the reaction Rh(Me-amd)(CO)2* + O* → Rh(Me-amd)(CO)* + CO2* on Rh(111), Me-amd: N,N'-dimethylacetamidinate by harmonic transition-state theory on r²SCAN+rVV10//rev-vdW-DF2 (remark: the same calculation in rev-vdW-DF2 missed its lab check on barriers; a ligand is bound by another atom than usual; the saddle is only one stage's, and another may be higher; DFT didn't follow the whole path; the slab's lower magnetic state isn't used) -> log10 of the forward rate constant in s⁻¹ (200 °C, per site at unit coverages) -5.1, log10 of the forward rate constant in s⁻¹ (300 °C, per site at unit coverages) -1.8, log10 of the forward rate constant in s⁻¹ (400 °C, per site at unit coverages) 0.6